DFT results

Compound & Case & Theory & Remark & Zinc-67 quadrupolar coupling C_Q [MHz] & Quadrupole asymmetry parameter η \\
\hline
non-crystalline Ga-Zn oxide of metal composition Ga:Zn = 1:5 & Zn atom (bonded to 4 O; 3.71 Å from the defect) at interstitial H (charge +1; as a hydroxyl; nearest metals Ga at 2.4 Å, Zn at 2.4 Å, Zn at 2.5 Å, Ga at 2.6 Å and Zn at 2.7 Å) & r2SCAN meta-GGA & such values missed their lab check; a learned potential made the glass; the sign means little, as η is near 1 & 16.2 & 0.97 \\